Calculations on the (100) face of AsGa [P4₂/mnm] (13.8 Å film) with PBEsol+D3(BJ) (remark: doubtful: it includes the strain energy of another functional's geometry) yield an E_surf of 0.68 J/m^2. Experimentally, AsGa (F-43m) has a surface energy of 0.87 J/m² ((110) face, fracture energy, fracture experiments). Calculations on the (110) face of MoPt₈ [I4/mmm] (11.8 Å film) with LDA (remark: doubtful: it includes the strain energy of another functional's geometry) yield an E_surf of 2.35 J/m^2.